Simulation summary

ZnCs4As2 (space group R-3m, no. 166) was studied in r2SCAN, where its ρ equals 3.86 g cm⁻³, its decomposition energy ΔEd (compound minus competing phases) equals -110 meV/atom and its cohesive energy Ec equals 2.01 eV/atom.